DFT results

Crystal  Symmetry  Theory  Volume [Å³/atom]
YbSiAs2  I-42d  r²SCAN  23.4